{"formula": "Mn2Rh2Co2AlGa", "sg": "P-4m2", "case": "1 + 1 superlattice", "xc": "LDA", "magnetocrystalline anisotropy constant K (K > 0 for an easy axis) [MJ/m³]": 0.019, "orbital magnetic moment μL of the most magnetic species [μB]": 0.033, "Voigt-Reuss-Hill Poisson ratio ν_VRH": 0.312, "longitudinal sound velocity vl (polycrystalline) [km s⁻¹]": 6.309, "transverse sound velocity vt of the polycrystalline aggregate [km s⁻¹]": 3.300, "Debye temperature from elastic constants [K]": 481.0}